Calculated properties

Crystal, Space group, Functional, Remark, Piezoelectric charge coefficient d31 [pC/N], Piezoelectric charge coefficient d32 [pC/N], Piezoelectric charge coefficient d33 [pC/N], Piezoelectric charge coefficient d35 [pC/N]
Sn4SeS3, Pm, r²SCAN+rVV10 and r²SCAN, signs depend on the cell's orientation, -6.5, 0.7, 8.5, 2.0